Relaxed structures from a DFT study of the reaction Al-N-H* + AlCl3 → Al-N-AlCl2* + HCl (next cycle's ligand exchange; following N-H* + AlMe3 → N-AlMe2* + CH4 and then N-AlMe2* + NH3 → N-AlMe(NH2)* + CH4 and then N-AlMe(NH2)* + NH3 → N-Al(NH2)2* + CH4; the grafted Al is bonded to one N and two NH2 of the surface) on β-Si3N4(0001) with 6.0 NH2 and 6.0 NH per nm²

They can include metastable forms, forms that only their symmetry keeps from distorting, and reference structures, such as a clean host or a free molecule. Many lattices were held, and may come from another functional. Learned potentials proposed many of the starting structures, and made any amorphous part.

A slab (2 Al, 3 Cl, 48 H, 71 N and 45 Si atoms), relaxed in r2SCAN+rVV10 with the first 60 atoms held:
169
Lattice="13.1581 0 0 -6.5791 11.3953 0 0 0 25" pbc="T T F"
H 10.907 0.976 6
H 6.859 1.361 6
H 1.971 1.461 6
H 4.328 4.775 6
H 0.28 5.159 6
H 8.55 5.26 6
H -2.251 8.573 6
H 6.859 8.958 6
H 1.971 9.058 6
H 4.546 1.866 6.36
H -0.657 2.727 6.36
H 9.268 3.005 6.359
H -2.033 5.664 6.36
H 5.922 6.525 6.36
H 2.69 6.803 6.359
H 4.546 9.463 6.36
H -0.657 10.323 6.36
H -3.89 10.602 6.359
N 8.772 0 7.197
Si 10.487 0.212 7.197
Si 7.731 1.378 7.197
Si 1.52 2.207 7.197
N -0.203 2.392 7.197
N 4.609 2.426 7.197
N 8.752 2.779 7.197
N 2.193 3.798 7.197
Si 3.908 4.011 7.197
Si 1.152 5.177 7.197
Si 8.099 6.006 7.197
N -1.97 6.225 7.197
N 6.376 6.19 7.197
N 2.173 6.577 7.197
N -4.386 7.597 7.197
Si -2.672 7.809 7.197
Si 7.731 8.975 7.197
Si 1.52 9.804 7.197
N -0.203 9.989 7.197
N 4.609 10.023 7.197
N -4.406 10.375 7.197
N 4.386 0 8.649
N 10.985 1.02 8.649
N 1.97 1.372 8.649
N 6.782 1.406 8.649
Si 5.059 1.591 8.649
Si -1.152 2.42 8.649
Si 9.251 3.586 8.649
N -2.193 3.798 8.649
N 4.406 4.818 8.649
N 0.203 5.205 8.649
N 8.549 5.171 8.649
Si -1.52 5.39 8.649
Si 5.427 6.218 8.649
Si 2.672 7.384 8.649
N 4.386 7.597 8.649
N -2.173 8.617 8.649
N 1.97 8.969 8.649
N 6.782 9.003 8.649
Si 5.059 9.188 8.649
Si -1.152 10.017 8.649
Si -3.908 11.183 8.649
N 8.771 0.001 10.123
Si 10.492 0.205 10.096
Si 7.741 1.394 10.1
Si 1.506 2.205 10.103
N -0.216 2.399 10.092
N 4.615 2.406 10.094
N 8.753 2.802 10.097
N 2.191 3.796 10.129
Si 3.911 3.994 10.102
Si 1.154 5.184 10.104
Si 8.087 6.009 10.105
N -1.966 6.216 10.092
N 6.36 6.192 10.098
N 2.185 6.583 10.089
N -4.388 7.602 10.139
Si -2.665 7.801 10.106
Si 7.734 8.989 10.101
Si 1.509 9.807 10.091
N -0.216 9.975 10.1
N 4.61 10.01 10.095
N -4.397 10.387 10.097
N 10.983 1.025 11.533
Si 5.082 1.564 11.545
Si 2.676 7.388 11.542
N 1.981 8.97 11.531
N 1.958 1.368 11.555
N 6.799 1.409 11.551
Si -1.164 2.421 11.55
Si 9.239 3.612 11.561
N -2.199 3.807 11.647
N 4.406 4.794 11.559
N 0.207 5.231 11.555
N 8.531 5.191 11.564
Si -1.514 5.394 11.557
Si 5.413 6.199 11.555
N -2.173 8.594 11.571
N 6.781 9.019 11.554
Si 5.053 9.212 11.577
Si -1.139 9.981 11.577
Si -3.9 11.195 11.557
N 4.39 7.597 11.667
N -2.177 11.369 11.658
N -0.152 2.427 12.927
N 4.562 2.417 12.916
N 8.734 2.749 12.945
N 6.417 6.2 12.935
N -2.053 6.252 12.935
N 2.184 6.513 12.929
N -4.405 10.327 12.947
Si 10.505 0.239 12.999
Si 7.722 1.374 13.02
Si 1.54 2.21 13.017
Si 3.896 3.978 13.008
Si 1.13 5.155 13.024
Si 8.108 6.005 13.04
Si -2.7 7.827 13.037
Si 7.712 8.977 12.995
Si 1.604 9.833 12.973
N -0.105 9.972 12.959
N 4.562 10.057 12.963
N 8.793 0.025 13.156
N 2.191 3.801 13.151
N 8.736 7.613 13.216
H 4.158 1.793 13.615
H 9.505 2.677 13.613
H -0.477 3.112 13.614
H -2.439 5.61 13.628
H 2.96 6.408 13.578
H -3.631 10.243 13.612
H -0.436 10.667 13.634
H 5.946 6.6 13.739
H 1.987 7.99 14.331
N 10.916 1.191 14.377
N 6.725 1.253 14.418
N 2.116 1.413 14.431
N 0.136 5.097 14.423
N 8.648 5.19 14.449
N -2.262 8.735 14.435
N 2.292 8.969 14.368
H 11.882 1.445 14.527
N 4.389 4.746 14.466
H -0.545 5.842 14.503
Al 4.435 9.117 14.544
N 6.658 9.182 14.451
H 1.893 0.444 14.596
H 6.033 1.968 14.59
H 8.398 4.224 14.6
H -1.28 8.927 14.585
H 6.687 10.187 14.636
H 5.373 4.693 14.699
H 4.238 6.521 14.999
H 10.461 0.938 15.242
H 7.121 8.746 15.25
H 1.892 9.339 15.241
H 7.178 0.959 15.273
H 2.088 1.963 15.28
H 3.816 4.559 15.285
H 0.676 5.053 15.284
H 8.707 5.715 15.31
H -2.694 8.423 15.296
N 4.52 7.433 15.372
H 5.442 7.253 15.77
N 4.285 9.824 16.29
H 3.628 10.551 16.55
H 5.136 10.02 16.81
Cl 2.444 5.989 16.977
Al 3.545 7.981 17.028
Cl 1.684 9.1 17.536
Cl 5.036 7.748 18.566

A slab (2 Al, 3 Cl, 48 H, 71 N and 45 Si atoms), relaxed in r2SCAN+rVV10 with the first 60 atoms held:
169
Lattice="13.1581 0 0 -6.5791 11.3953 0 0 0 25" pbc="T T F"
H 10.907 0.976 6
H 6.859 1.361 6
H 1.971 1.461 6
H 4.328 4.775 6
H 0.28 5.159 6
H 8.55 5.26 6
H -2.251 8.573 6
H 6.859 8.958 6
H 1.971 9.058 6
H 4.546 1.866 6.36
H -0.657 2.727 6.36
H 9.268 3.005 6.359
H -2.033 5.664 6.36
H 5.922 6.525 6.36
H 2.69 6.803 6.359
H 4.546 9.463 6.36
H -0.657 10.323 6.36
H -3.89 10.602 6.359
N 8.772 0 7.197
Si 10.487 0.212 7.197
Si 7.731 1.378 7.197
Si 1.52 2.207 7.197
N -0.203 2.392 7.197
N 4.609 2.426 7.197
N 8.752 2.779 7.197
N 2.193 3.798 7.197
Si 3.908 4.011 7.197
Si 1.152 5.177 7.197
Si 8.099 6.006 7.197
N -1.97 6.225 7.197
N 6.376 6.19 7.197
N 2.173 6.577 7.197
N -4.386 7.597 7.197
Si -2.672 7.809 7.197
Si 7.731 8.975 7.197
Si 1.52 9.804 7.197
N -0.203 9.989 7.197
N 4.609 10.023 7.197
N -4.406 10.375 7.197
N 4.386 0 8.649
N 10.985 1.02 8.649
N 1.97 1.372 8.649
N 6.782 1.406 8.649
Si 5.059 1.591 8.649
Si -1.152 2.42 8.649
Si 9.251 3.586 8.649
N -2.193 3.798 8.649
N 4.406 4.818 8.649
N 0.203 5.205 8.649
N 8.549 5.171 8.649
Si -1.52 5.39 8.649
Si 5.427 6.218 8.649
Si 2.672 7.384 8.649
N 4.386 7.597 8.649
N -2.173 8.617 8.649
N 1.97 8.969 8.649
N 6.782 9.003 8.649
Si 5.059 9.188 8.649
Si -1.152 10.017 8.649
Si -3.908 11.183 8.649
N 8.769 0.001 10.128
Si 10.489 0.206 10.093
Si 7.738 1.392 10.1
Si 1.509 2.205 10.102
N -0.214 2.392 10.09
N 4.617 2.408 10.098
N 8.752 2.797 10.094
N 2.193 3.796 10.123
Si 3.912 3.999 10.107
Si 1.154 5.183 10.101
Si 8.09 6.008 10.104
N -1.968 6.215 10.088
N 6.361 6.202 10.101
N 2.18 6.585 10.095
N -4.386 7.602 10.132
Si -2.664 7.8 10.105
Si 7.736 8.986 10.093
Si 1.51 9.805 10.098
N -0.216 9.974 10.106
N 4.603 10.012 10.091
N -4.395 10.385 10.096
N 10.98 1.023 11.529
Si -1.159 2.416 11.55
N 0.202 5.223 11.54
N 1.985 8.973 11.546
N 6.767 9.001 11.532
N 1.967 1.366 11.55
N 6.794 1.404 11.553
Si 5.076 1.569 11.554
Si 9.244 3.611 11.554
N 10.963 3.8 11.643
N 4.399 4.806 11.565
N 8.549 5.191 11.555
Si -1.516 5.39 11.551
Si 5.411 6.211 11.558
Si 2.664 7.38 11.558
N -2.172 8.594 11.57
Si 5.042 9.21 11.567
Si -1.136 9.977 11.588
Si -3.902 11.188 11.56
N 4.375 7.602 11.666
N -2.176 11.368 11.676
N -0.152 2.406 12.93
N 4.569 2.433 12.933
N 8.732 2.745 12.936
N -2.066 6.248 12.925
N 6.402 6.21 12.947
N 2.141 6.523 12.945
N -4.429 10.314 12.94
Si 10.502 0.242 12.994
Si 7.722 1.37 13.014
Si 1.543 2.208 13.01
Si 3.886 3.995 13.02
Si 1.107 5.147 13.021
Si 8.088 5.995 13.031
Si -2.714 7.82 13.027
Si 7.697 8.949 12.966
Si 1.614 9.817 12.996
N -0.098 9.953 12.978
N 4.562 10.061 12.958
N 2.183 3.803 13.127
N 8.792 0.02 13.174
N 8.726 7.598 13.182
H 4.115 1.806 13.602
H 9.507 2.684 13.599
H -0.443 3.143 13.586
H -2.465 5.608 13.612
H -3.659 10.222 13.609
H 5.845 5.841 13.724
H 2.809 6.536 13.712
H -0.433 10.643 13.655
N 10.908 1.202 14.365
N 6.723 1.26 14.416
N 2.144 1.423 14.422
N 0.047 4.992 14.362
N 8.615 5.182 14.449
H -0.633 5.739 14.432
N -2.297 8.734 14.428
N 6.644 9.157 14.413
H 11.836 1.571 14.503
H 5.983 1.938 14.525
N 4.451 4.744 14.477
N 2.344 9.022 14.454
Al 4.527 9.124 14.54
H 1.93 0.458 14.617
H 8.362 4.215 14.587
H 2.003 8.071 14.64
H -1.315 8.902 14.596
H 6.764 10.154 14.61
H 5.178 4.217 14.948
H 10.37 1.108 15.211
H 0.592 4.994 15.228
H 3.722 4.983 15.16
H 7.103 8.682 15.197
H 7.204 1.091 15.29
H 2.154 1.995 15.258
H 8.61 5.712 15.31
H 5.288 6.827 15.327
H -2.765 8.453 15.281
H 2.015 9.56 15.257
N 4.663 7.561 15.644
H 3.768 7.055 15.866
N 4.64 10.132 16.233
H 5.276 10.924 16.225
Cl 2.144 6.076 16.425
H 3.775 10.498 16.623
Al 5.138 8.539 17.198
Cl 7.251 8.433 17.536
Cl 3.955 8.368 18.914

A slab (2 Al, 3 Cl, 48 H, 71 N and 45 Si atoms), relaxed in r2SCAN+rVV10 with the first 60 atoms held:
169
Lattice="13.1581 0 0 -6.5791 11.3953 0 0 0 25" pbc="T T F"
H 10.907 0.976 6
H 6.859 1.361 6
H 1.971 1.461 6
H 4.328 4.775 6
H 0.28 5.159 6
H 8.55 5.26 6
H -2.251 8.573 6
H 6.859 8.958 6
H 1.971 9.058 6
H 4.546 1.866 6.36
H -0.657 2.727 6.36
H 9.268 3.005 6.359
H -2.033 5.664 6.36
H 5.922 6.525 6.36
H 2.69 6.803 6.359
H 4.546 9.463 6.36
H -0.657 10.323 6.36
H -3.89 10.602 6.359
N 8.772 0 7.197
Si 10.487 0.212 7.197
Si 7.731 1.378 7.197
Si 1.52 2.207 7.197
N -0.203 2.392 7.197
N 4.609 2.426 7.197
N 8.752 2.779 7.197
N 2.193 3.798 7.197
Si 3.908 4.011 7.197
Si 1.152 5.177 7.197
Si 8.099 6.006 7.197
N -1.97 6.225 7.197
N 6.376 6.19 7.197
N 2.173 6.577 7.197
N -4.386 7.597 7.197
Si -2.672 7.809 7.197
Si 7.731 8.975 7.197
Si 1.52 9.804 7.197
N -0.203 9.989 7.197
N 4.609 10.023 7.197
N -4.406 10.375 7.197
N 4.386 0 8.649
N 10.985 1.02 8.649
N 1.97 1.372 8.649
N 6.782 1.406 8.649
Si 5.059 1.591 8.649
Si -1.152 2.42 8.649
Si 9.251 3.586 8.649
N -2.193 3.798 8.649
N 4.406 4.818 8.649
N 0.203 5.205 8.649
N 8.549 5.171 8.649
Si -1.52 5.39 8.649
Si 5.427 6.218 8.649
Si 2.672 7.384 8.649
N 4.386 7.597 8.649
N -2.173 8.617 8.649
N 1.97 8.969 8.649
N 6.782 9.003 8.649
Si 5.059 9.188 8.649
Si -1.152 10.017 8.649
Si -3.908 11.183 8.649
N 8.769 0.001 10.129
Si 10.489 0.206 10.094
Si 7.737 1.392 10.101
Si 1.509 2.205 10.103
N -0.214 2.393 10.089
N 4.617 2.407 10.098
N 8.752 2.797 10.094
N 2.193 3.796 10.122
Si 3.912 3.999 10.107
Si 1.154 5.183 10.1
Si 8.09 6.008 10.103
N -1.968 6.215 10.088
N 6.361 6.202 10.101
N 2.181 6.585 10.094
N -4.386 7.602 10.132
Si -2.664 7.8 10.104
Si 7.736 8.985 10.093
Si 1.51 9.805 10.097
N -0.217 9.975 10.105
N 4.604 10.012 10.091
N -4.396 10.385 10.097
N 10.981 1.023 11.53
Si -1.159 2.417 11.549
N 0.203 5.225 11.54
N 1.985 8.972 11.545
N 6.767 8.999 11.532
N 1.965 1.366 11.552
N 6.794 1.404 11.554
Si 5.075 1.569 11.555
Si 9.243 3.611 11.553
N 10.962 3.8 11.642
N 4.4 4.806 11.565
N 8.549 5.19 11.554
Si -1.515 5.389 11.55
Si 5.411 6.211 11.559
Si 2.665 7.38 11.557
N -2.172 8.594 11.568
Si 5.043 9.21 11.568
Si -1.137 9.978 11.586
Si -3.905 11.187 11.563
N 4.375 7.602 11.667
N -2.178 11.368 11.678
N -0.152 2.415 12.928
N 4.569 2.432 12.933
N 8.732 2.746 12.937
N -2.064 6.247 12.923
N 6.404 6.21 12.947
N 2.144 6.524 12.946
N -4.435 10.313 12.944
Si 10.504 0.242 12.996
Si 7.723 1.37 13.015
Si 1.542 2.21 13.011
Si 3.888 3.995 13.021
Si 1.108 5.148 13.021
Si 8.091 5.994 13.03
Si -2.712 7.819 13.024
Si 7.695 8.945 12.968
Si 1.613 9.819 12.994
N -0.098 9.956 12.976
N 4.564 10.061 12.959
N 2.185 3.804 13.128
N 8.793 0.021 13.175
N 8.729 7.596 13.178
H 4.117 1.806 13.604
H 9.508 2.682 13.599
H -0.444 3.152 13.584
H -2.462 5.608 13.611
H -3.664 10.22 13.611
H 5.848 5.849 13.727
H 2.826 6.525 13.701
H -0.433 10.649 13.651
N 10.912 1.204 14.364
N 6.723 1.255 14.416
N 2.141 1.422 14.421
N 0.049 4.997 14.362
N 8.618 5.185 14.448
H -0.629 5.745 14.434
N -2.292 8.734 14.423
N 2.338 9.017 14.448
N 6.642 9.121 14.419
H 11.842 1.571 14.498
H 5.984 1.933 14.535
N 4.452 4.744 14.478
Al 4.52 9.116 14.536
H 1.923 0.456 14.607
H 8.366 4.218 14.591
H 1.998 8.063 14.614
H -1.31 8.908 14.584
H 6.784 10.104 14.666
H 5.186 4.223 14.944
H 10.377 1.113 15.212
H 0.595 4.994 15.229
H 3.722 4.971 15.166
H 7.084 8.602 15.184
H 7.194 1.058 15.288
H 2.148 1.987 15.261
H 8.615 5.718 15.308
H 5.251 6.812 15.341
H -2.751 8.446 15.278
H 2.005 9.543 15.258
N 4.629 7.554 15.644
H 3.731 7.052 15.862
N 4.632 10.128 16.226
H 5.278 10.912 16.223
Cl 2.147 6.025 16.449
H 3.768 10.508 16.604
Al 5.095 8.531 17.202
Cl 7.199 8.391 17.562
Cl 3.882 8.392 18.9

A slab (2 Al, 3 Cl, 48 H, 71 N and 45 Si atoms), relaxed in r2SCAN+rVV10 with the first 60 atoms held:
169
Lattice="13.1581 0 0 -6.5791 11.3953 0 0 0 25" pbc="T T F"
H 10.907 0.976 6
H 6.859 1.361 6
H 1.971 1.461 6
H 4.328 4.775 6
H 0.28 5.159 6
H 8.55 5.26 6
H -2.251 8.573 6
H 6.859 8.958 6
H 1.971 9.058 6
H 4.546 1.866 6.36
H -0.657 2.727 6.36
H 9.268 3.005 6.359
H -2.033 5.664 6.36
H 5.922 6.525 6.36
H 2.69 6.803 6.359
H 4.546 9.463 6.36
H -0.657 10.323 6.36
H -3.89 10.602 6.359
N 8.772 0 7.197
Si 10.487 0.212 7.197
Si 7.731 1.378 7.197
Si 1.52 2.207 7.197
N -0.203 2.392 7.197
N 4.609 2.426 7.197
N 8.752 2.779 7.197
N 2.193 3.798 7.197
Si 3.908 4.011 7.197
Si 1.152 5.177 7.197
Si 8.099 6.006 7.197
N -1.97 6.225 7.197
N 6.376 6.19 7.197
N 2.173 6.577 7.197
N -4.386 7.597 7.197
Si -2.672 7.809 7.197
Si 7.731 8.975 7.197
Si 1.52 9.804 7.197
N -0.203 9.989 7.197
N 4.609 10.023 7.197
N -4.406 10.375 7.197
N 4.386 0 8.649
N 10.985 1.02 8.649
N 1.97 1.372 8.649
N 6.782 1.406 8.649
Si 5.059 1.591 8.649
Si -1.152 2.42 8.649
Si 9.251 3.586 8.649
N -2.193 3.798 8.649
N 4.406 4.818 8.649
N 0.203 5.205 8.649
N 8.549 5.171 8.649
Si -1.52 5.39 8.649
Si 5.427 6.218 8.649
Si 2.672 7.384 8.649
N 4.386 7.597 8.649
N -2.173 8.617 8.649
N 1.97 8.969 8.649
N 6.782 9.003 8.649
Si 5.059 9.188 8.649
Si -1.152 10.017 8.649
Si -3.908 11.183 8.649
N 8.769 0.003 10.125
Si 10.491 0.207 10.099
Si 7.739 1.396 10.102
Si 1.503 2.204 10.102
N -0.219 2.397 10.093
N 4.618 2.408 10.098
N 8.755 2.801 10.098
N 2.191 3.794 10.114
Si 3.907 3.992 10.09
Si 1.154 5.183 10.105
Si 8.091 6.008 10.105
N -1.964 6.214 10.096
N 6.363 6.192 10.094
N 2.185 6.583 10.092
N -4.386 7.6 10.137
Si -2.663 7.799 10.107
Si 7.737 8.987 10.098
Si 1.508 9.808 10.091
N -0.219 9.977 10.102
N 4.61 10.013 10.092
N -4.395 10.385 10.096
N 10.984 1.018 11.54
N 1.956 1.366 11.548
N 4.406 4.804 11.544
Si 5.417 6.207 11.545
Si 2.675 7.388 11.546
N 1.982 8.972 11.532
N 6.779 9.011 11.549
N 6.798 1.414 11.556
Si 5.081 1.569 11.556
Si -1.163 2.417 11.557
Si 9.245 3.611 11.563
N -2.194 3.807 11.649
N 0.215 5.231 11.558
N 8.529 5.187 11.566
Si -1.504 5.395 11.564
N -2.178 8.596 11.572
Si 5.054 9.212 11.567
Si -1.147 9.984 11.577
Si -3.907 11.195 11.559
N 4.391 7.599 11.656
N -2.181 11.376 11.666
N -0.156 2.41 12.934
N 4.574 2.433 12.939
N 8.741 2.747 12.947
N 6.406 6.184 12.935
N -2.028 6.261 12.943
N 2.183 6.519 12.937
N -4.417 10.322 12.943
Si 10.51 0.226 13.008
Si 7.727 1.374 13.022
Si 1.537 2.192 13.024
Si 3.867 3.975 12.953
Si 1.136 5.156 13.035
Si 8.103 5.996 13.042
Si -2.702 7.824 13.039
Si 7.711 8.968 12.99
Si 1.596 9.835 12.969
N -0.111 9.975 12.957
N 4.557 10.04 12.961
N 2.186 3.793 13.093
N 8.795 0.024 13.161
N 8.733 7.603 13.21
H 4.09 1.814 13.6
H 9.515 2.677 13.612
H -0.47 3.101 13.622
H -3.655 10.261 13.622
H -0.437 10.675 13.63
H -2.364 5.622 13.662
H 2.871 6.593 13.686
H 5.937 6.646 13.708
N 6.73 1.24 14.42
N 10.923 1.166 14.392
N 2.159 1.426 14.416
H 1.921 8.036 14.448
N -2.277 8.743 14.433
N 2.268 8.994 14.388
N 6.647 9.142 14.445
N 4.387 4.672 14.521
N 0.194 5.044 14.455
N 8.64 5.187 14.455
Al 4.454 9.013 14.491
H 1.927 0.471 14.634
H 11.88 1.441 14.556
H 5.982 1.9 14.573
H 8.396 4.22 14.607
H -1.297 8.938 14.586
H 5.367 4.466 14.708
H 4.274 5.731 14.72
H -0.421 5.806 14.702
H 6.686 10.142 14.657
H 2.219 2.027 15.248
N 4.458 7.292 15.213
H 7.09 8.673 15.236
H 1.916 9.442 15.234
H 7.195 0.999 15.284
H 10.432 0.967 15.25
H 3.767 4.233 15.306
H 0.735 4.722 15.265
H 8.693 5.715 15.314
H -2.725 8.457 15.294
H 5.414 6.998 15.429
N 4.312 9.782 16.283
H 3.577 10.443 16.513
Cl 2.496 3.775 16.631
H 5.158 10.165 16.697
Al 3.993 7.938 16.899
Cl 1.953 7.894 17.494
Cl 5.5 7.477 18.321

A slab (2 Al, 3 Cl, 48 H, 71 N and 45 Si atoms), relaxed in r2SCAN+rVV10 with the first 60 atoms held:
169
Lattice="13.1581 0 0 -6.5791 11.3953 0 0 0 25" pbc="T T F"
H 10.907 0.976 6
H 6.859 1.361 6
H 1.971 1.461 6
H 4.328 4.775 6
H 0.28 5.159 6
H 8.55 5.26 6
H -2.251 8.573 6
H 6.859 8.958 6
H 1.971 9.058 6
H 4.546 1.866 6.36
H -0.657 2.727 6.36
H 9.268 3.005 6.359
H -2.033 5.664 6.36
H 5.922 6.525 6.36
H 2.69 6.803 6.359
H 4.546 9.463 6.36
H -0.657 10.323 6.36
H -3.89 10.602 6.359
N 8.772 0 7.197
Si 10.487 0.212 7.197
Si 7.731 1.378 7.197
Si 1.52 2.207 7.197
N -0.203 2.392 7.197
N 4.609 2.426 7.197
N 8.752 2.779 7.197
N 2.193 3.798 7.197
Si 3.908 4.011 7.197
Si 1.152 5.177 7.197
Si 8.099 6.006 7.197
N -1.97 6.225 7.197
N 6.376 6.19 7.197
N 2.173 6.577 7.197
N -4.386 7.597 7.197
Si -2.672 7.809 7.197
Si 7.731 8.975 7.197
Si 1.52 9.804 7.197
N -0.203 9.989 7.197
N 4.609 10.023 7.197
N -4.406 10.375 7.197
N 4.386 0 8.649
N 10.985 1.02 8.649
N 1.97 1.372 8.649
N 6.782 1.406 8.649
Si 5.059 1.591 8.649
Si -1.152 2.42 8.649
Si 9.251 3.586 8.649
N -2.193 3.798 8.649
N 4.406 4.818 8.649
N 0.203 5.205 8.649
N 8.549 5.171 8.649
Si -1.52 5.39 8.649
Si 5.427 6.218 8.649
Si 2.672 7.384 8.649
N 4.386 7.597 8.649
N -2.173 8.617 8.649
N 1.97 8.969 8.649
N 6.782 9.003 8.649
Si 5.059 9.188 8.649
Si -1.152 10.017 8.649
Si -3.908 11.183 8.649
N 8.774 0.003 10.123
Si 10.495 0.205 10.099
Si 7.74 1.391 10.099
Si 1.508 2.207 10.1
N -0.217 2.399 10.092
N 4.614 2.405 10.092
N 8.757 2.798 10.098
N 2.192 3.798 10.119
Si 3.913 3.996 10.107
Si 1.158 5.186 10.102
Si 8.088 6.014 10.1
N -1.96 6.213 10.097
N 6.362 6.193 10.097
N 2.181 6.59 10.094
N -4.385 7.604 10.131
Si -2.663 7.798 10.105
Si 7.733 8.988 10.097
Si 1.509 9.809 10.091
N -0.217 9.977 10.099
N 4.611 10.012 10.098
N -4.403 10.388 10.097
N 10.988 1.017 11.544
N 1.958 1.373 11.548
N 6.795 1.402 11.547
Si 5.072 1.555 11.539
Si 9.248 3.622 11.547
Si 2.677 7.398 11.546
N 1.979 8.981 11.541
N 6.776 9.004 11.542
Si -1.157 2.415 11.556
N 4.41 4.791 11.563
N 0.223 5.24 11.562
N 8.547 5.2 11.557
Si -1.498 5.397 11.565
Si 5.41 6.199 11.553
N 4.387 7.599 11.646
N -2.167 8.587 11.569
Si 5.052 9.208 11.579
Si -1.15 9.982 11.571
Si -3.921 11.191 11.565
N -2.189 3.807 11.658
N -2.192 11.361 11.653
N -0.137 2.433 12.932
N 4.569 2.395 12.915
N 8.706 2.769 12.926
N 6.418 6.218 12.927
Si 10.504 0.219 13.009
Si 7.713 1.382 13.014
Si 1.564 2.222 13.012
Si 3.933 3.966 13.036
Si 1.17 5.167 13.017
Si 8.102 6.005 13.029
N -2.02 6.258 12.952
N 2.191 6.546 12.953
Si -2.692 7.827 13.037
Si 7.702 8.943 12.984
Si 1.591 9.848 12.975
N -0.117 9.987 12.955
N 4.56 10.038 12.984
N -4.455 10.325 12.951
N 2.215 3.814 13.125
N 8.789 0.041 13.159
N 8.754 7.598 13.19
H 4.134 1.772 13.599
H -0.442 3.154 13.591
H -2.401 5.618 13.647
H 2.952 6.554 13.635
H -0.454 10.683 13.624
H 9.373 2.892 13.678
H -3.712 10.297 13.651
H 5.895 6.444 13.768
N 6.738 1.28 14.429
N 2.172 1.434 14.409
H 11.914 1.469 14.432
N 0.175 5.077 14.424
H 1.905 8.068 14.45
N -2.277 8.744 14.431
N 2.236 9.032 14.418
N 6.647 9.029 14.444
N 10.999 1.032 14.461
N 4.507 4.514 14.545
N 8.622 5.192 14.464
H 5.994 1.947 14.581
H 5.507 4.38 14.647
H -0.484 5.823 14.599
H -1.307 8.968 14.601
Al 4.541 9.055 14.565
H 1.809 0.537 14.694
H 8.201 4.297 14.671
H 4.304 5.47 14.843
H 6.826 9.967 14.82
H 10.34 1.628 14.942
H 2.282 2.036 15.216
N 4.372 7.333 15.205
H 7.032 8.411 15.164
H 1.863 9.512 15.236
H 7.208 1.034 15.29
H 0.653 4.792 15.269
H 8.633 5.777 15.292
H -2.772 8.527 15.285
H 5.139 7.098 15.834
H 3.544 7.216 15.784
H 4.542 11.098 15.836
N 4.542 10.12 16.186
H 3.644 10.002 16.654
Cl -5.795 11.354 17.026
Cl 6.732 7.991 17.602
Al 5.834 9.956 17.576
Cl 4.825 10.371 19.385
